DFT results

Formula  Symmetry  Case  Method  Remark  Result
SiHCl2 adsorbed on Si-terminated TaSi2(10-12) precovered with 15.7 F per nm²  -  1.53 nm² cell  rev-vdW-DF2  the surface itself rearranges; the layer rearranges into a lower form than its reference; the layer has a lower arrangement that the search missed; the search may have missed a lower arrangement of the layer; may include a further rebuilding of the surface  shortest Si-Si bond length at the adsorbate/surface interface 2.40 Å; maximum Cl–Si bond distance in the adsorbate 2.06 Å; length of the Si–H bond in the adsorbed state 1.49 Å
w-AlN  -  C–Ga complex (C_N–Ga_Al), defect charge of -1  r2SCAN meta-GGA  such values missed their lab check  initial-state N 1s BE shift vs. the perfect crystal (avg. of 3 atoms, 2.5 Å from defect center) -0.49 eV; initial-state N 1s BE shift vs. the perfect crystal (avg. of 2 atoms, 3.3 Å from defect center) -0.55 eV; initial-state N 1s BE shift vs. the perfect crystal (avg. of 3 atoms, 3.9 Å from defect center) -0.58 eV
AlN:Ca,Zr (8.33 and 8.33 cat%, respectively), layered hexagonal structure with the layers fixed flat  -  +2% biaxial strain relative to the wurtzite phase's (0001) plane, one Al40Ca4Zr4N48 SQS cell  r2SCAN meta-GGA  not checked against measurements  lattice parameter a 3.275 Å; c-axis length 4.466 Å
rhombohedral LaAlO3  R-3c, rhombohedral  Si–vacancy complex (Si_Al–V_Al), defect charge of -2  r2SCAN meta-GGA  such values missed their lab check  initial-state O 1s core-level shift ΔE_B with respect to the perfect crystal for the atom at 4.0 Å from the defect centre -0.90 eV
beta-Ga2O3  C2/m  Ta on Ga's site, charge +1, spin 1/2, on the Ga site with 6 O at a mean 2.00 Å, about Cs symmetry, nucleus: O with 3 Ga at 1.89 to 2.08 Å and 1 Ta at 2.14 Å, 2.14 Å from the atom with the most spin, mean of 2 alike  r2SCAN on HSE06 geometries  sensitive to the k-mesh; in a test radical the isotropic part was over 25% off the all-electron value  isotropic ¹⁷O hyperfine constant A_iso -12.8 MHz; A_dip(¹⁷O) (A∥ = A_iso + 2A_dip) -2.04 MHz
amorphous In-Ga-Zn oxide (In:Ga:Zn = 1:4:1)  -  O atom (bonded to 2 Ga and 1 Zn; 3.00 Å from the defect) at an O vacancy holding one H (charge +1; as H on metal; the missing O was bonded to 1 In, 2 Ga and 1 Zn; nearest metals Ga at 1.8 Å, Zn at 2.1 Å, Ga at 2.3 Å, In at 2.4 Å and Ga at 3.5 Å)  r2SCAN meta-GGA  not checked against measurements; a learned potential made the glass; without the cell's charged background, about 0.2 eV higher per unit of positive charge; with the core hole its sign may differ  initial-state O 1s core-level binding energy shift relative to the O average in the defect-free film -0.21 eV; initial-state ΔBE(O 1s) vs. the same atom without the defect 0.04 eV
Br adsorbed on clean Si(111)-2×2 (adatom and rest-atom structure), 1.3 atoms/nm²  -  1.53 nm² supercell  RPBE//r2SCAN+rVV10  r2SCAN+rVV10 missed its lab check on level shifts  modification-induced vacuum level shift, measured against the potential deep inside the slab 0.15 eV
pristine GaN(10-10)  -  ordered monolayer of the alcohol C4H10O (R-OH → RO* + H*, R = butyl, H* on a surface anion), 4.06 × 10¹⁴ molecules/cm², 2 per cell  optB88-vdW on rev-vdW-DF2 geometries  not checked against measurements  energy change per molecule on reaction of the gas with the uncoated surface (negative if energy is released) -2.90 eV
the reaction N2H4* → 2 NH2* on Mo(110) precovered with 12.5 CO per nm²  -  1.12 nm² cell  RPBE//rev-vdW-DF2  any barrier to entering the layer is left out  transition-state energy relative to the gas-phase reactant 1.51 eV
1,5-cyclooctadiene (cod) on Ir(100)  -  cod: 1,5-cyclooctadiene  rev-vdW-DF2  -  ΔZPE of adsorption -0.05 eV; net adsorbate charge (Bader partitioning of the electron density) -0.12 e; ΔWF on adsorption, 1.19 nm² per adsorbate -1.06 eV; ω_max of the adsorbate (harmonic) 2964 cm^-1
rock-salt MgO  -  B–Li complex (B_Mg–Li_Mg), charge +1, spin 1/2, about Cs symmetry, nucleus: O with 5 Mg at 2.01 to 2.06 Å, 3.07 Å from the atom with the most spin, mean of 2 alike  HSE06 hybrid DFT  HSE06, which gave the structure, may spread the hole too far  atomic p spin population ρ_p (PAW sphere) 0.031 electrons
TS1 for aqueous HCl cleavage of the Ti-N bond in TiF3-NH2, a cluster for the oxidised Ti nitride surface  -  3 further explicit waters, etchant at 1 mol/L, its parts already together, a path on which the metal first binds the new group; at this point: Ti-Cl forms and H transfer  ωB97M-V/SMD//B3LYP-D4  -  Wiberg bond order between the central Ti and the leaving N 0.38; intrinsic atomic orbital partial charge on the central titanium atom 1.61 e; IAO partial charge of the leaving nitrogen atom -0.79 e; Wiberg bond index of the forming Ti–Cl bond 0.12
corundum (Al2O3)  -  C–Cl complex (C_Al–Cl_O), defect charge of 0  r2SCAN meta-GGA  such values missed their lab check, which had only other elements  Al 2p E_B(defective) − E_B(pristine), initial state only, single atom, 3rd highest value of 3 kinds of site at 2.9 Å from the defect centre 0.01 eV; aluminum 2p initial-state chemical shift in binding energy, referenced to the perfect lattice, for the atom with the 2nd highest value among 3 distinct kinds lying 2.9 Å from the centre of the defect 0.21 eV; Al 2p binding energy shift from the defect-free crystal in the initial-state approximation, for one atom 2.9 Å from the defect centre (highest value of 3 site types at this distance) 0.44 eV; initial-state Al 2p core-level shift ΔE_B with respect to the perfect crystal for the atom at 3.0 Å from the defect centre 0.35 eV; initial-state Al 2p core-level shift ΔE_B with respect to the perfect crystal for the atom at 3.2 Å from the defect centre -0.77 eV; initial-state Al 2p core-level shift ΔE_B with respect to the perfect crystal for the atom at 3.4 Å from the defect centre 0.08 eV
aminated monoclinic HfO2(001) with surface densities of 3.8 bridging NH2/nm² and 3.8 bridging OH/nm²  -  band of the antisymmetric N-H stretch of weakly hydrogen-bonded NH2 bonded to two Hf (2 modes per cell) at the reacting site after the step N-H* + HfCl4 → N-HfCl3* + HCl, 1.1 nm² surface cell  r2SCAN+rVV10  such values missed their lab check in r2SCAN+rVV10; the product may have lower forms  minimum harmonic wavenumber among the band's modes 3519 cm^-1; maximum harmonic wavenumber among the band's modes 3528 cm^-1
amorphous In-Zn oxide (In:Zn = 5:1)  -  O atom (bonded to 3 In at 2.05 to 2.07 Å), defect-free, quenched sample 6  HSE06 on r2SCAN geometries  such values missed their lab check; a learned potential made the glass  C_Q(¹⁷O) 5.44 MHz
gaseous YEt(OH)  -  name: ethyl(hydroxo)yttrium  ωB97M-V//ωB97X-D3(BJ)  not checked against measurements  adiabatic EA 0.85 eV